amorphous GaZnO_x (Ga/Zn = 5/1), Ga atom (bonded to 4 O; to 5 O without the defect; 2.30 Å from the defect) at an O vacancy (charge 0; the missing O was bonded to 3 Ga; nearest metals Ga at 1.6 Å, Ga at 1.6 Å, Ga at 2.3 Å, Ga at 3.3 Å and Ga at 3.7 Å) by LAK on r2SCAN geometries (remark: such values missed their lab check; a learned potential made the glass) → NQCC C_Q for Ga-71 25.1 MHz
the aqueous cleavage of the Si-F bond of Si(OH)3-F by HO2⁻ (keeping its O-O bond), 3 further explicit waters, etchant at 1 mol/L, associative path by LC-ωPBE-D3(BJ)/SMD//B3LYP-D4 (remark: this method missed its lab check) → Gibbs free energy barrier at 25 °C (largest rise from the reactants or any preceding minimum) 34.3 kJ mol⁻¹, log10 of the per-bond transition state theory rate in s⁻¹ at 25 °C in 1 M etchant 6.8
gas-phase reaction AlMe2Et → AlMe2 + Et by ωB97M(2)//PBE0-D3(BJ) (remark: not checked against measurements) → bond dissociation enthalpy, ΔH_298 327.4 kJ mol⁻¹
monoclinic HfO$_2$ (P2$_1$/c, No. 14), O-site S, 3-fold Hf-coordinated O site, mean distance 2.08 Å, total magnetic moment 0 μB for q = +4 and 1 μB for q = +3, metastable configuration for q = +3 by DD-r2SCAN (remark: it has rearranged away from the named sites; the same atoms are lower as another defect; one charge is never the lowest (negative U)) → (+4/+3) transition level above the valence band 2.45 eV, (+4/+3) transition level below the conduction band 4.13 eV
scission of surface-bound CHCCHCHC into surface-bound CHCCH and CHC on Cu(111) by harmonic transition-state theory on RPBE//rev-vdW-DF2 → log10 k$_{fwd}$ (s⁻¹) at 200 °C -5.1, log10 k$_{fwd}$ (s⁻¹) at 300 °C -1.7, log10 k$_{fwd}$ (s⁻¹) at 400 °C 0.7, log10 of the site-normalized backward rate constant in s⁻¹ at unit coverages, 300 °C 7.3
Gd-doped polar orthorhombic ZrO$_2$ (Pca2₁) with Gd on 6.25% of cation sites and charge-compensating vacancies on 1.56% of O sites, stress-free, Zr$_{30}$Gd$_2$O$_{63}$ SQS supercell, one configuration by GGA-PBEsol (remark: not checked against measurements; 4f levels left out) → computed band gap E$_g$ (counting any defect levels) 3.51 eV
Si-alloyed polar Pca2₁ HfO$_2$ with Si on 6.25% of cation sites, (111) thin film under +2% epitaxial strain, equal biaxial, one Hf$_{30}$Si$_2$O$_{64}$ SQS supercell, single-domain, Cartesian 1 along the longest lattice vector of the polar cell, 3 along +P with fluorite as the zero of polarization by r2SCAN+rVV10 (remark: not checked against measurements; the polar phase is strongly distorted) → elastic constant C$_{44}$ 81 GPa, elastic constant C$_{55}$ 3 GPa, elastic constant C$_{66}$ 75 GPa
elementary step CO* → C* + O* on Al$_3$Sc(111) (Al/Sc-terminated) by RPBE//rev-vdW-DF2 (remark: not checked against measurements; an adsorbed atom has sunk below the surface) → reaction energy at infinite separation of the adsorbed species -1.82 eV